Calculated properties

Y2Zr8O19 (yttrium zirconium oxide) [P-4m2, no. 115] by r2SCAN shifted to the HSE06 gap => n(E ⊥ c) at 589 nm 2.21, n_c(589 nm) 2.16; vs measured: Zr0.8Y0.2O1.9 (alloy, Fm-3m): refractive index 1.93 (film, visible range, approximate, packing density about 0.90, transmittance and reflectance fit)
RbCe2Cl6 (rubidium cerium chloride) [C2/c, no. 15] by r2SCAN+U => mean atoms-in-molecules (AIM) basin volume for Rb 28.0 Å3, mean atoms-in-molecules (AIM) basin volume for Ce 21.0 Å3, mean atoms-in-molecules (AIM) basin volume for Cl 31.2 Å3
Mn-Ru-Rh-Sn compound MnRuRhSn [F-43m, no. 216] by DFT-r2SCAN => ratio of absorption cross-section to particle volume for a small sphere suspended in water at wavelengths of 400 to 700 nm 11 μm²/μm³, ratio of absorption cross-section to particle volume for a small sphere suspended in water at wavelengths of 700 to 1350 nm 5.9 μm²/μm³
Pd-Be compound Pd3Be [Cmcm, no. 63] by DFT-r2SCAN => enthalpy of formation -0.4 eV atom⁻¹